Simulation summary

| Formula | Symmetry | Method | Electron effective mass m* [m_0] |
|---|---|---|---|
| Al2Mg2S3Te2 | P-3m1 | rev-vdW-DF2 | 0.34 |
| HgPb2CdS3Se | Pm | r²SCAN | 0.49 |